Calculated properties

At the HSE06 on r2SCAN geometries level, a Zn atom (bonded to 4 O; 3.64 Å from the defect) at interstitial H (charge +1; as a hydroxyl; nearest metals Zn at 2.4 Å, Zn at 2.5 Å, Zn at 2.6 Å, Zn at 2.7 Å and In at 2.7 Å) in amorphous indium zinc oxide with an atomic In:Zn ratio of 1:2 (remark: such values missed their lab check; a learned potential made the glass) shows a ⁶⁷Zn quadrupole coupling constant (C_Q) of 23.1 MHz.
According to r2SCAN meta-GGA, a Zn atom (bonded to 4 O; 3.79 Å from the defect) at an O vacancy holding two H (charge +2; as one H on metal and a hydroxyl; the missing O was bonded to 2 In, 1 Ga and 1 Zn; nearest metals Zn at 2.0 Å, In at 2.2 Å, In at 2.3 Å, Ga at 2.5 Å and In at 3.4 Å) in amorphous In-Ga-Zn oxide (In:Ga:Zn = 1:2:1) (remark: such values missed their lab check; a learned potential made the glass) has a ⁶⁷Zn quadrupole coupling constant (C_Q) of 40.6 MHz and an electric field gradient asymmetry parameter of 0.63.
At the HSE06 on r2SCAN geometries level, a Zn atom (bonded to 4 O; 2.33 Å from the defect) at interstitial H (charge +1; as a hydroxyl; nearest metals Ga at 2.3 Å, Zn at 2.3 Å, Zn at 2.7 Å, Ga at 2.8 Å and In at 3.0 Å) in low-density amorphous InGaZnO4 (5.53 g/cm³) (remark: such values missed their lab check; a learned potential made the glass) shows a ⁶⁷Zn quadrupole coupling constant (C_Q) of 16.7 MHz.
According to r2SCAN meta-GGA, a Zn atom (bonded to 5 O at 1.89 to 2.41 Å) in amorphous phase of In-Ga-Zn-O with 2:1:3 cation stoichiometry (non-defective cell, melt-quench realization 4) (remark: such values missed their lab check; a learned potential made the glass) has a ⁶⁷Zn quadrupole coupling constant (C_Q) of -22.0 MHz and an electric field gradient asymmetry parameter of 0.89.
At the r2SCAN meta-GGA level, a Zn atom (bonded to 4 O; 3.74 Å from the defect) at interstitial H (charge -1; as a hydroxyl; nearest metals Zn at 2.4 Å, Zn at 2.4 Å, Zn at 2.6 Å, Zn at 2.7 Å and Zn at 3.2 Å) in amorphous gallium zinc oxide with an atomic Ga:Zn ratio of 1:1 (remark: such values missed their lab check; a learned potential made the glass; metals trap two of the electrons; includes a lasting rearrangement of the glass) shows a ⁶⁷Zn quadrupole coupling constant (C_Q) of -27.5 MHz and an electric field gradient asymmetry parameter of 0.82.
At the HSE06 on r2SCAN geometries level, a Zn atom (bonded to 4 O; 2.58 Å from the defect) at interstitial H (charge -1; as a hydroxyl; nearest metals Zn at 2.2 Å, Zn at 2.4 Å, Zn at 2.4 Å, Zn at 2.5 Å and Zn at 2.6 Å) in amorphous gallium zinc oxide with an atomic Ga:Zn ratio of 1:2 (remark: such values missed their lab check; a learned potential made the glass; metals trap two of the electrons, and in HSE06 such forms are almost never as stable as charge +1; includes a lasting rearrangement of the glass) shows a ⁶⁷Zn quadrupole coupling constant (C_Q) of -19.6 MHz.
According to LAK on r2SCAN geometries, a Zn atom (bonded to 4 O; 2.97 Å from the defect) at interstitial H (charge -1; as H on metal; nearest metals Zn at 1.7 Å, In at 1.9 Å, Zn at 2.7 Å, Zn at 2.8 Å and Zn at 3.0 Å) in amorphous In-Zn oxide (In:Zn = 1:5) (remark: such values missed their lab check; a learned potential made the glass; usually not the lowest form at this charge; includes a lasting rearrangement of the glass) has a ⁶⁷Zn quadrupole coupling constant (C_Q) of -15.6 MHz.
According to HSE06 on r2SCAN geometries, a Zn atom (bonded to 6 O; 3.72 Å from the defect) at an O vacancy with one H 2.2 Å away (charge -1; as H on metal; the missing O was bonded to 1 In and 2 Ga; the metals nearest to the vacant site are Ga at 1.0 Å, Ga at 1.8 Å, In at 2.7 Å, In at 3.0 Å and Zn at 3.4 Å) in amorphous phase of In-Ga-Zn-O with 2:1:1 cation stoichiometry (remark: such values missed their lab check; a learned potential made the glass; metals trap two of the electrons, and in HSE06 such forms are almost never as stable as charge +1) has a ⁶⁷Zn quadrupole coupling constant (C_Q) of 14.5 MHz.
At the r2SCAN meta-GGA level, a Zn atom (bonded to 5 O at 1.93 to 2.14 Å) in amorphous gallium zinc oxide with an atomic Ga:Zn ratio of 1:5 (non-defective cell, melt-quench realization 3) (remark: such values missed their lab check; a learned potential made the glass) shows a ⁶⁷Zn quadrupole coupling constant (C_Q) of 6.6 MHz and an electric field gradient asymmetry parameter of 0.45.
According to r2SCAN meta-GGA, a Zn atom (neighbours O at 1.92, 1.94, 1.96 and 2.09 Å; nearest metal Zn at 2.97 Å; 2.47 Å from the defect) at interstitial H (charge +1; as a hydroxyl; nearest metals Zn at 2.4 Å, Zn at 2.5 Å, Zn at 2.5 Å, In at 2.8 Å and Zn at 2.9 Å) in amorphous indium zinc oxide with an atomic In:Zn ratio of 2:1 (remark: such values missed their lab check; a learned potential made the glass) has a ⁶⁷Zn quadrupole coupling constant (C_Q) of 22.3 MHz and an electric field gradient asymmetry parameter of 0.41.
At the HSE06 on r2SCAN geometries level, a Zn atom (with a share of the trapped electrons; neighbours O at 1.95, 2.00 and 2.15 Å; nearest metal In at 2.72 Å; 1.75 Å from the defect) at an O vacancy (charge 0; the missing O was bonded to 2 In and 2 Zn; nearest metals In at 1.5 Å, Zn at 1.8 Å, Zn at 2.2 Å, Ga at 3.0 Å and In at 3.1 Å) in amorphous phase of In-Ga-Zn-O with 1:1:4 cation stoichiometry (remark: such values missed their lab check; a learned potential made the glass) shows a ⁶⁷Zn quadrupole coupling constant (C_Q) of 17.5 MHz and an electric field gradient asymmetry parameter of 0.06.
According to r2SCAN meta-GGA, a Zn atom (bonded to 4 O; to 5 O without the defect; 2.08 Å from the defect) at an O vacancy (charge +2; the missing O was bonded to 2 In and 2 Zn; nearest metals Zn at 2.1 Å, Zn at 2.2 Å, In at 2.3 Å, In at 2.8 Å and In at 3.3 Å) in amorphous indium zinc oxide with an atomic In:Zn ratio of 1:1 (remark: such values missed their lab check; a learned potential made the glass) has a ⁶⁷Zn quadrupole coupling constant (C_Q) of 10.6 MHz and an electric field gradient asymmetry parameter of 0.59.
According to LAK on r2SCAN geometries, a Zn atom (bonded to 4 O; 2.87 Å from the defect) (the higher in coupling of 2 such) at an O vacancy (charge +2; the missing O was bonded to 2 In and 2 Zn; nearest metals In at 2.4 Å, In at 2.5 Å, Zn at 2.5 Å, Zn at 2.9 Å and Zn at 2.9 Å) in amorphous indium zinc oxide with an atomic In:Zn ratio of 1:3 (remark: such values missed their lab check; a learned potential made the glass) has a ⁶⁷Zn quadrupole coupling constant (C_Q) of 25.5 MHz.
At the LAK on r2SCAN geometries level, a Zn atom (with a share of the trapped electrons; neighbours O at 1.96, 2.00 and 2.09 Å; nearest metal Ga at 2.45 Å; 3.05 Å from the defect) at interstitial H (charge -1; as a hydroxyl; nearest metals Ga at 2.3 Å, Ga at 2.6 Å, Ga at 2.7 Å, Zn at 3.0 Å and Ga at 3.2 Å) in amorphous gallium zinc oxide with an atomic Ga:Zn ratio of 5:1 (remark: such values missed their lab check; a learned potential made the glass; metals trap two of the electrons; includes a lasting rearrangement of the glass) shows a ⁶⁷Zn quadrupole coupling constant (C_Q) of 20.3 MHz and an electric field gradient asymmetry parameter of 0.64.
At the HSE06 on r2SCAN geometries level, a Zn atom (bonded to 4 O; 3.38 Å from the defect) at interstitial H (charge -1; as H on metal; nearest metals Zn at 1.6 Å, Zn at 1.8 Å, Ga at 2.5 Å, Zn at 3.1 Å and Zn at 3.3 Å) in amorphous phase of In-Ga-Zn-O with 1:3:6 cation stoichiometry (remark: such values missed their lab check; a learned potential made the glass; usually not the lowest form at this charge) shows a ⁶⁷Zn quadrupole coupling constant (C_Q) of 19.6 MHz.
At the HSE06 on r2SCAN geometries level, a Zn atom (bonded to 4 O at 1.91 to 2.08 Å) in amorphous phase of In-Ga-Zn-O with 2:1:2 cation stoichiometry (non-defective cell, melt-quench realization 6) (remark: such values missed their lab check; a learned potential made the glass) shows a ⁶⁷Zn quadrupole coupling constant (C_Q) of 18.7 MHz.
According to LAK on r2SCAN geometries, a Zn atom (bonded to 4 O; to 5 O without the defect; 2.55 Å from the defect) at an O vacancy (charge +2; the missing O was bonded to 2 In and 2 Zn; nearest metals Zn at 2.2 Å, In at 2.2 Å, Zn at 2.6 Å, In at 2.6 Å and Ga at 3.3 Å) in amorphous In-Ga-Zn oxide (In:Ga:Zn = 5:1:6) (remark: such values missed their lab check; a learned potential made the glass) has a ⁶⁷Zn quadrupole coupling constant (C_Q) of 13.6 MHz.
At the HSE06 on r2SCAN geometries level, a Zn atom (bonded to 4 O; 3.99 Å from the defect) at an O vacancy with one H 3.7 Å away (charge -1; as H on metal; the missing O was bonded to 3 In; the metals nearest to the vacant site are In at 1.9 Å, In at 2.0 Å, In at 2.4 Å, In at 2.7 Å and Zn at 4.0 Å) in amorphous indium zinc oxide with an atomic In:Zn ratio of 5:1 (remark: such values missed their lab check; a learned potential made the glass; the structure isn't a minimum in HSE06; it may ionize in a larger cell; metals trap two of the electrons, and in HSE06 such forms are almost never as stable as charge +1) shows a ⁶⁷Zn quadrupole coupling constant (C_Q) of -19.6 MHz.
According to LAK on r2SCAN geometries, a Zn atom (bonded to 5 O; 3.92 Å from the defect) at an O vacancy (charge +2; the missing O was bonded to 2 In and 2 Zn; nearest metals In at 1.8 Å, Zn at 2.0 Å, Zn at 2.3 Å, In at 3.0 Å and Ga at 3.3 Å) in amorphous phase of In-Ga-Zn-O with 2:3:1 cation stoichiometry (remark: such values missed their lab check; a learned potential made the glass) has a ⁶⁷Zn quadrupole coupling constant (C_Q) of 20.9 MHz.
At the r2SCAN meta-GGA level, a Zn atom (bonded to 4 O; 3.76 Å from the defect) at an O vacancy with one H 4.1 Å away (charge -1; as H on metal; the missing O was bonded to 2 Ga and 1 Zn; the metals nearest to the vacant site are Zn at 1.3 Å, Ga at 1.4 Å, Ga at 2.5 Å, Ga at 3.3 Å and Ga at 3.7 Å) in amorphous Ga-Zn oxide (Ga:Zn = 2:1) (remark: such values missed their lab check; a learned potential made the glass; metals trap two of the electrons; includes a lasting rearrangement of the glass) shows a ⁶⁷Zn quadrupole coupling constant (C_Q) of -26.7 MHz and an electric field gradient asymmetry parameter of 0.73.
According to LAK on r2SCAN geometries, a Zn atom (with a share of the trapped electrons; neighbours O at 1.95, 1.99 and 2.05 Å; nearest metal In at 2.54 Å; 4.71 Å from the defect) at interstitial H (charge -1; as a hydroxyl; nearest metals Zn at 2.3 Å, In at 2.6 Å, Ga at 2.8 Å, In at 2.9 Å and Zn at 3.0 Å) in amorphous phase of In-Ga-Zn-O with 5:1:3 cation stoichiometry (remark: such values missed their lab check; a learned potential made the glass; it may ionize in a larger cell; metals trap two of the electrons, and in HSE06 such forms are almost never as stable as charge +1) has a ⁶⁷Zn quadrupole coupling constant (C_Q) of 11.0 MHz and an electric field gradient asymmetry parameter of 0.64.